Calculated properties

ordered Mg0.125Zn0.875Se (F-43m), B at the Zn position, ordered alloy, 24g site, 4 Se neighbours at a mean 2.46 Å / HSE06 + a hydrogenic model with r²SCAN's band mass (remark: the host's gap may be too narrow; this method missed its lab check) / transition level above valence band (+1/0): 2.47 eV / transition level below conduction band (+1/0): 0.02 eV
MgZnSe2 (P-4m2), interstitial Li, an ordered alloy / r²SCAN+rVV10 with HSE06 band edges + a hydrogenic model with r²SCAN's band mass (remark: a lower state may be missing; the host's gap may be too narrow) / transition level above valence band (+1/0): 2.90 eV / transition level below conduction band (+1/0): 0.04 eV
wurtzite ZnO, Ag–vacancy complex (AgZn–VZn), total magnetic moment 1 μB for q = 0 and 0 μB for q = -1 / HISS (remark: this method missed its lab check) / transition level above valence band (0/-1): 1.24 eV / transition level below conduction band (0/-1): 2.22 eV
diamond-cubic Ge (No. 227), Bi–P complex (BiGe–PGe), total magnetic moment 1 μB for q = +1 and 0 μB for q = 0 / r²SCAN (remark: one charge is never the lowest (negative U); it has rearranged away from the named sites; this method missed its lab check) / transition level above valence band (+1/0): 0.08 eV / transition level below conduction band (+1/0): 0.37 eV
lone Ni adatom on free-standing phosphorene-like (puckered) monolayer GeSe / r²SCAN+rVV10 (remark: the same atoms are lower as another defect; such values missed their lab check) / transition level above valence band (+1/0): 0.07 eV / transition level below conduction band (+1/0): 1.54 eV / transition level relative to the vacuum level (+1/0): -4.92 eV / transition level above valence band (0/-1): 1.07 eV / transition level below conduction band (0/-1): 0.53 eV / transition level relative to the vacuum level (0/-1): -3.91 eV
beta-Ga2O3 (C2/m), Zr on Ga's site next to a vacancy of Ga, on the Ga site with 4 O neighbours at a mean 1.84 Å and the Ga site with 4 O neighbours at a mean 1.84 Å, net spin 2 μB at charge +2 and 1 μB at charge +1 / r²SCAN (remark: the same atoms are lower as another defect; one charge is never the lowest (negative U); the spin is unsure; the pair isn't bound at some charges; this method missed its lab check) / transition level above valence band (+2/+1): 0.33 eV / transition level below conduction band (+2/+1): 2.69 eV
Cl_Se + Cl_Se (top–bottom nearest neighbors) in WSe2 (2H, free-standing monolayer) / dielectric-dependent range-separated hybrid r²SCAN (remark: such values missed their lab check) / transition level above valence band (0/-1): 2.10 eV / transition level below conduction band (0/-1): 0.47 eV / transition level relative to the vacuum level (0/-1): -3.66 eV
amorphous Al2O3 with one added Ag atom, mean over the most stable site of each cell / r²SCAN (remark: not checked against measurements; a learned potential made the glass) / transition level above valence band (+2/+1): 0.20 eV / transition level above valence band (+1/-1): 3.19 eV
Si-I, Au–S complex (AuSi–SSi), total magnetic moment 1 μB for q = 0 and 0 μB for q = -1 / r²SCAN (remark: this method missed its lab check) / transition level above valence band (0/-1): 0.77 eV / transition level below conduction band (0/-1): 0.00 eV
ordered Hf0.5Zr0.5O2 (No. 7), N interstitial defect (N_i), net spin moment: 0 μB for charge +3, 1 μB for charge +2, metastable defect configuration for charge +2 / HISS (remark: this method missed its lab check) / transition level above valence band (+3/+2): 2.15 eV / transition level below conduction band (+3/+2): 4.35 eV
B1 MgO, Al–N complex (AlMg–NO), lowest formation energy configuration for each q / r²SCAN (remark: not checked against measurements) / transition level above valence band (+1/0): 1.09 eV / pressure coefficient of the transition level's height above the valence band (+1/0): -3 meV/GPa / pressure coefficient of the transition level's depth below the conduction band (+1/0): 64 meV/GPa
Y on Mo's site beside a vacancy of Se in free-standing monolayer 2H-MoSe2 / rev-vdW-DF2 (remark: its spin or shape changed in this method; such values missed their lab check) / transition level above valence band (-1/-2): 1.48 eV / transition level below conduction band (-1/-2): 0.01 eV / transition level relative to the vacuum level (-1/-2): -4.05 eV
monoclinic ZrO2 (P21/c), Au on Zr's site, net spin 1 μB at charge -4 and 0 μB at charge -5 / HSE (remark: it has rearranged away from the named sites; one charge is never the lowest (negative U); an unsure charge correction) / transition level above valence band (-4/-5): 4.04 eV / transition level below conduction band (-4/-5): 1.25 eV
θ-Al2O3 (C2/m), Ga on Al's site next to Hf on Al's site, in its lowest form at each charge / r²SCAN (remark: its two charges lie on unlike sites or axes; not checked against measurements) / transition level above valence band (+1/-1): 4.49 eV / pressure coefficient of the transition level's height above the valence band (+1/-1): 2 meV/GPa / pressure coefficient of the transition level's depth below the conduction band (+1/-1): 43 meV/GPa
P_S in freestanding 1L WS2 (2H phase, biaxial strain ε = +2%) / HSE (remark: such values missed their lab check) / transition level above valence band (0/-1): 0.63 eV / transition level below conduction band (0/-1): 1.24 eV / transition level relative to the vacuum level (0/-1): -5.39 eV
α-quartz SiO2 (No. 154), Hf–N complex (HfSi–NO), lowest formation energy configuration for each q / r²SCAN (remark: its two charges lie on unlike sites or axes; not checked against measurements) / transition level above valence band (+2/+1): 0.47 eV